Calculated properties

Compound & Symmetry & Case & Theory & Remark & Result \\
\hline
CoNi₂Al₄ & No. 12 & - & GGA-PBEsol & - & density of states within about 0.4 eV of the Fermi level 0.284 states/eV per atom \\
Pd₂Pt₂Ni₄SiGe₃ & No. 6 & - & r²SCAN & - & formation energy -0.49 eV/atom \\
SrCu₂AsSb & No. 129 & (1 0 0) slab, 6.6 Å thick layer & r²SCAN+SOC & - & work function 4.07 eV \\
Zn3Se2Te & Cc & (010) surface, 6.1 Å film & DFT-LDA & doubtful: it includes the strain energy of another functional's geometry & surface energy 0.47 J/m2 \\
RuIr₂Co₂ & No. 164 & - & SevenNet-l3i5 (machine-learned potential) & - & formation energy 0.07 eV/atom \\
Zn3Cd5Hg2Se2Te8 & Pm & - & Stillinger-Weber (force field) & - & transverse speed of sound in a polycrystal 1.803 km/s; elastic Debye temperature 191.6 K \\
Cu₂AlBSe₄ & No. 82 & - & PET-MAD-S 1.6 (machine-learned potential) & - & volume 19.2 Å³/atom \\
SrRuCoO₆ & No. 149 & neutral O vacancy, 27-atom simulation cell & r²SCAN & - & net spin moment of the cell 5 μB; largest spin moment on one atom 1.336 μB \\
RbFeS2 & Immm & Mn substituting for Fe, 1 in 8 & r²SCAN & - & substitution energy -0.34 eV \\
perovskite ZnGeO₃ & No. 62 & In substituting for Ge, sublattice concentration 1/8 & mBEEF & - & net spin moment of the cell 1 μB; largest spin moment on one atom 0.085 μB \\
Sc4RuAg3 & P4/mmm & - & PET-MAD-S 1.6 (machine-learned potential) & - & elastic constant C44 48.01 GPa; Poisson's ratio (Hill average) 0.296; longitudinal speed of sound in a polycrystal 4.676 km/s; transverse speed of sound in a polycrystal 2.519 km/s; elastic Debye temperature 313.7 K \\
BaFe₂Ga₅ & No. 12 & - & MGGAC & - & density of states within about 0.4 eV of the Fermi level 0.498 states/eV per atom; spin polarisation near the Fermi level -40.51 %; largest spin moment on one atom 2.283 μB \\
L12 Pt₃Sn & - & (3 1 1) slab, 7.2 Å thick layer & r²SCAN+D3(BJ)-ATM+SOC & - & work function 4.98 eV \\
Co₂Pt₂Ni₇ & No. 12 & (1 0 0) slab, 11.4 Å thick layer & HSE & - & calculated band gap 0.00 eV \\
Y₂OsNiGe₄ & No. 6 & - & vdW-DF-cx & - & density of states within about 0.4 eV of the Fermi level 0.509 states/eV per atom \\
ScSeCl & No. 59 & freestanding sheet, 2L & GW (G0W0@r²SCAN) & - & calculated smallest direct gap 3.345 eV \\
BaCuAlSi2 & I-4m2 & (100) surface, 4.3 Å film & DFT-LDA & - & work function 3.35 eV \\
Ta₂O₅ & No. 65 & Mn substituting for Ta, sublattice concentration 1/12 & r²SCAN & - & net spin moment of the cell 2 μB; largest spin moment on one atom 2.312 μB \\
RuFeIr₃ & No. 12 & - & GGA-PBEsol & - & lowest optical phonon at the zone centre (negative if imaginary) 76.72 cm⁻¹ \\
RuCo₂CuAl₄ & No. 139 & (1 0 0) slab, 3.9 Å thick layer & r²SCAN & - & mean distance to the nearest neighbour 2.486 Å; distance between the film's outermost nuclei 2.341 Å; shortest distance between two atoms 2.464 Å \\
CsAlTe₂ & No. 140 & (1 0 0) slab, 9.0 Å thick layer & HSE & - & ionization potential 5.83 eV \\
MnPtAl & No. 194 & - & GGA-PBEsol & - & lattice constant a 4.295 Å; lattice constant c 5.287 Å; density 10.89 g/cm³; mean distance to the nearest neighbour 2.534 Å; shortest distance between two atoms 2.480 Å \\
InGaN₂ & No. 115 & C substituting for N (next to 4 In), sublattice concentration 1/16 & r²SCAN & - & lattice constant a 3.333 Å; lattice constant c 9.668 Å; mean distance from the doped site to its 4 nearest neighbours 2.160 Å; change in volume per atom 0.464 % \\
Sc₄PtAu₂Zn & No. 166 & Ni substituting for Pt, sublattice concentration 1/4 & r²SCAN & - & substitution energy 1.94 eV \\